Computed values

When PrZnSbO [P4/nmm] is calculated with hybrid DFT (HSE06), the lattice thermal conductivity along a at 300 K by the Boltzmann equation in HSE06 is 4.20 W/(m K), the lattice thermal conductivity along b at 300 K by the Boltzmann equation in HSE06 is 4.20 W/(m K), the lattice thermal conductivity along c at 300 K by the Boltzmann equation in HSE06 is 1.87 W/(m K), the free path beyond which half of the heat is carried at 300 K by the Boltzmann equation in HSE06 is 11.6 nm, the mean lattice thermal conductivity with one isotope of each element at 300 K by the Boltzmann equation in HSE06 is 3.44 W/(m K) and the share of the heat-carrying phonons' scattering that is by four-phonon collisions at 300 K by the Boltzmann equation in HSE06 is 10.1 %.
When CaIr2GaSi [P4/nmm] is calculated with r2SCAN, intrinsic part, bands filled at 300 K, the spin Hall conductivity in r2SCAN with the spin along its own flow is 170 ħ/e S/cm and the spin Hall conductivity in r2SCAN is 553 ħ/e S/cm.
We ran AMSET (on HSE06's bands) on rubidium tetraselenotungstate (Rb₂WSe₄) [Pnma] and found that its mobility of electrons in the photodiode is 6.5 cm²/(V s) and its mobility of holes in the photodiode is 5.2 cm²/(V s).
When the iron germanide Fe₇Ge [Fm3̄m] is calculated with DFT (r2SCAN), the largest atomic moment is 2.93 μB, the magnetisation is 2.26 T, the size of the spin polarisation at Fermi level is 42 % and the lead of parallel spins over the best other order is 136 meV per magnetic atom.
When In₂SbAs [I4̄2d] is calculated with DFT (r2SCAN), the electronic permittivity by r2SCAN is 13.70.
When the intermetallic Co₁₃Ir₂ (12̄1) surface [P1̄] is calculated with DFT (r2SCAN), the work function is 5.1 eV.
When the (110) surface plane of pentaniobium trisilicide (Nb₅Si₃) [I4/mcm] is calculated with DFT (r2SCAN), the surface energy is 2.6 J/m².
We ran hybrid DFT (HSE06) on the strontium tin oxide Sr₆SnO₈ [Fm3̄m] and found that its formation energy is -2.6 eV per atom.
We ran Boltzmann equation in PET-MAD, on a structure that the potential relaxed and DFT didn't on the lanthanum scandium oxide La₃ScO₆ [Ia3̄] (temperature: 300) and found that its mean lattice thermal conductivity at 300 K by the Boltzmann equation in a learned potential is 3.08 W/(m K), its lattice thermal conductivity in its best direction at 300 K by the Boltzmann equation in a learned potential is 3.08 W/(m K), its lattice thermal conductivity in its worst direction at 300 K by the Boltzmann equation in a learned potential is 3.08 W/(m K), its ratio of the best direction's lattice thermal conductivity to the worst's at 300 K by the Boltzmann equation in a learned potential is 1.00, its mean lattice thermal conductivity with one isotope of each element at 300 K by the Boltzmann equation in a learned potential is 3.08 W/(m K) and its mean width of the phonons, as a share of their frequency, at 300 K by the Boltzmann equation in a learned potential is 3.77 %.
We ran r2SCAN+rVV10 on BiSb₃Te₃ [R3m] and found that its density is 6.90 g/cm³, its energy above competing phases is 13 meV/atom and its cohesive energy is 2.77 eV/atom.
When the sodium gallium tin sulfide NaGaSnS₄ [I4̄] is calculated with hybrid DFT (HSE06), the formation energy is -0.8 eV per atom.
When the sodium indium chloride NaInCl₃ [R3] is calculated with hybrid DFT (HSE06), the calculated band gap is 3.4 eV.
We ran DFT (r2SCAN) on the nickel arsenide Ni₇As [Fm3̄m] and found that its ratio of the second-greatest to the greatest of the three principal plasma energies is 1, its share of sunlight that a flat surface absorbs is 33 %, its transmittance of daylight through a film 10 nm thick is 19 %, its plasmonic quality −ε1/ε2 at 532 nm is 0.44, its reflectance at 532 nm is 63 % and its contrast of the reflectance between polarisations at 532 nm is 0 points.
We ran DFT (PBEsol) on the palladium zinc phosphide Pd₇ZnP₂ [I4/mmm] and found that its resistivity at 300 K of a square wire 8 nm wide is 28.7 μΩ cm.
When Ni3C [R-3c] (wavelength: 633, thickness: 10) is calculated with PBEsol, for the best-conducting or the mean polarisation (remark: above a zero of ε1 at 1.90 eV that is too damped to count), the energy of the lowest plasmon for the best-conducting or the mean polarisation is 10.31 eV.
When Ta5WSe2 [P4mm] (no spin) is calculated with r2SCAN+rVV10, the density is 14.00 g/cm³, the cohesive energy is 7.33 eV/atom and the states at Fermi level is 0.315 per eV per atom.
When CaDy3Mn4Si4 [P4mm] is calculated with DFT (r2SCAN) (remark: 4f levels left out), the calculated band gap is 0.0 eV.
We ran r2SCAN's bands fitted to HSE06's (with spin-orbit coupling) on potassium stannate (K₂SnO₃) [Pnma] and found that its band gap of the bands used, in HSE06 with spin-orbit coupling is 3.99 eV.
We ran DFT (r2SCAN) on intermetallic Mn₄Al₃ [C2/m] and found that its magnetic moment is 0.0 μB per atom.
We ran DFT (r2SCAN) on AgCd2AlS4 [Pmn21] and found that its volume is 23 Å³ per atom.
When the (101) surface plane of barium cerium indium oxide Ba₄Ce₂In₂O₁₁ [Pm] is calculated with DFT (r2SCAN), the surface energy is 0.8 J/m².
When the magnesium tin phosphide MgSnP₂ [I4̄2d] is calculated with HSEsol, the volume is 24 Å³ per atom.
When the (101) surface of YHf3N4 [C2/m] is calculated with DFT (r2SCAN), the surface energy is 1.5 J/m².
When Pt3Au [R-3m] is calculated with DFT (r2SCAN), the formation energy is 0.0 eV per atom.